DFT results

| Formula | Symmetry | Theory | Result | measured |
|---|---|---|---|---|
| Sr8Y4CuW3O24 | P-1 | r2SCAN+U+rVV10 | volumetric mass density 6.20 g cm⁻³; ΔE vs. competing phases 35 meV/atom | - |
| KAgF4 (potassium silver fluoride) | I4/mcm | r2SCAN | volumetric mass density 3.75 g cm⁻³; ΔE vs. competing phases -75 meV/atom; cohesive energy Ec 3.13 eV atom⁻¹ | density 3.81 g/cm³ (KBrF4 type, powder, X-ray density) |